First-principles data

[DFT (r2SCAN)] Ag3Li2Lu in #164 (remark: doubtful: the cell and its end members may not have kept one structure): LuAg5–LuLi5 mixing energy (C2/m endmembers as reference) = -139.1 meV atom⁻¹
[DFT (r2SCAN)] Ga3Pd2Sr in #191: formation enthalpy = -0.65 eV per atom
[DFT-PBEsol] Ni3RuY4 in #123: C33 = 160.7 GPa, C44 = 37.67 GPa, Poisson's ratio (Voigt–Reuss–Hill average) = 0.312, speed of sound (longitudinal, polycrystalline) = 4.723 km/s, polycrystalline shear wave velocity = 2.471 km/s, Debye temperature derived from elastic moduli = 310.4 K
[DFT (r2SCAN)] Bi5Sb7, (010) surface slab, film thickness ca. 13 Å, Miller–Bravais indices {11-20} in the hexagonal parent, P substitution at the outermost Sb positions: CBM depth below vacuum = 4.27 eV
[r2SCAN+rVV10] SnPbSe2 in #160, 2D slab, number of layers: 1: mean nearest-neighbor separation = 2.755 Å, thickness between the outermost atoms = 6.185 Å, unit cell dimension a = 3.957 Å
[BEEF-vdW] Zn4Pt5Fe(101) in #123, 11.1 Å slab (remark: doubtful: it includes the strain energy of another functional's geometry): surface energy per unit area = 1.70 J/m2
[DFT (r2SCAN)] ZnPt2Rh in #166: unit cell dimension a = 2.775 Å, c-axis length = 26.11 Å, theoretical density = 15.97 g/cc, mean nearest-neighbor separation = 2.669 Å, minimum interatomic distance = 2.635 Å
[DFT (LDA)] SrNbIr in P4/nmm, (100) surface, 6.8 Å film (remark: doubtful: it includes the strain energy of another functional's geometry): surface energy per unit area = 1.72 J/m2
[DFT-PBEsol] CuAu2 in #139: volume = 15.2 Å³/atom
[PET-OMat-S (machine-learned potential)] orthorhombic calcium zirconate in #62, substitutional hafnium on the calcium site, 1 of 8 replaced: ΔE_sub = 2.50 eV
[DFT (r2SCAN)] Mo9Ta2(001) in #2, 13.6 Å slab: mean nearest-neighbor separation = 2.662 Å, slab thickness between the outermost nuclei = 12.76 Å, minimum interatomic distance = 2.577 Å
[hybrid DFT (HSE06)] In2Ga3PSb4 in R3m, (11-20) surface, 4.3 Å film: theoretical minimum direct energy gap = 1.966 eV
[DFT (r2SCAN)] ScYO4(010) in #8, 3.5 Å slab: theoretical minimum direct energy gap = 3.422 eV
[DFT (r2SCAN)] CeSb (cerium antimonide) in #225, (001) facet, 12.5 Å slab: surface energy per unit area = 0.57 J/m2
[hybrid DFT (HSE06)] MnAt2 in C2/m, neutral Mn interstitial, 36-atom cell: theoretical maximum gap around the Fermi energy = 1.652 eV, net spin magnetization integrated over the cell = 5 Bohr magnetons, maximum atom-resolved spin moment = 4.553 Bohr magnetons
[HSE12s] Cu3Ni2Co in #6: magnetic moment per atom = 0.68 μB per atom
[DFT-PBEsol] PdCoTi2 in #123: electronic density of states near the Fermi level (within about 0.2 eV) = 1.194 states/eV per atom, average vF = 2.185 10⁵ m/s, spin polarization ratio near the Fermi energy = 6.40 %, G_VRH = 47.08 GPa, VRH Young's modulus = 129.8 GPa, C11 = 240.3 GPa
[DFT (LDA)] chalcopyrite SnMgSb2(110), 4.6 Å slab (remark: doubtful: it includes the strain energy of another functional's geometry): surface energy per unit area = 0.52 J/m2
[DFT-PBEsol] RuGdSi(100) in #129, 10.4 Å slab: surface energy per unit area = 1.75 J/m2
[DFT (r2SCAN)] Na2BiSbTe4 in P2/m, neutral Sb-on-Bi antisite, 32-atom cell, from the pure elements: E_form = 0.44 eV
[hybrid DFT (HSE06)] Au5Sn4 in I4/m, (001) surface, 6.1 Å film (remark: doubtful: it includes the strain energy of another functional's geometry): surface energy per unit area = 0.36 J/m2
[SevenNet-l3i5+D3(BJ) (machine-learned potential)] GaIn5P4Sb2 in #21, neutral indium vacancy (site 3 of 3), 24 atoms per supercell, pure elements as reference: E_form = 2.91 eV
[r2SCAN+rVV10] Nb2NiS6 in #12: unit cell dimension a = 11.91 Å, unit-cell edge length b = 3.281 Å, c-axis length = 9.877 Å, theoretical density = 4.248 g/cc, mean nearest-neighbor separation = 2.318 Å, β (conventional cell) = 117.8 deg
[DFT-PBEsol] Ti5Ru2C3 in R-3m, neutral Ti vacancy (site 1 of 3), 40-atom cell, from the pure elements: E_form = 7.92 eV
[hybrid DFT (HSE06)] AlZr4C3 in #194, neutral interstitial zirconium, periodic cell with 48 atoms: electronic density of states near the Fermi level (within about 0.4 eV) = 0.180 states/eV per atom
[DFT (r2SCAN)] FrZnBi, (11-20) film, about 9 Å thick, with As for the outermost Bi: theoretical minimum direct energy gap = 1.105 eV
[hybrid DFT (HSE06)] YNi11Si in C2/m, neutral Y-on-Ni antisite (next to 12 Ni, 1 Si and 1 Y), 26-atom cell, from the pure elements (remark: doubtful: it includes the strain energy of another functional's geometry): E_form = 0.82 eV
[DFT-PBEsol] Pd5VAs in #123: electronic density of states near the Fermi level (within about 0.4 eV) = 0.777 states/eV per atom, spin polarization ratio near the Fermi energy = 62.27 %, maximum atom-resolved spin moment = 1.632 Bohr magnetons
[PET-OMat-S (machine-learned potential)] InAu5Ge in #123, substitutional silicon on the indium site, 1 of 4 replaced: ΔE_sub = 0.82 eV
[WC] FeF2 (iron(II) fluoride) in #12, (110) facet, 9.2 Å slab (remark: not the ground state; doubtful: the gap is so narrow that the bands may be crossed or inverted): theoretical energy band gap = 0.02 eV
[r2SCAN+SOC] TlAsTe2 in R3m, neutral As-on-Te antisite (site 2 of 2), 28-atom cell, from the pure elements (remark: doubtful: it includes the strain energy of another functional's geometry): E_form = 0.63 eV
[hybrid DFT (HSE06)] Nb2Y2C3(110) in #12, 9.7 Å slab: workfunction = 2.37 eV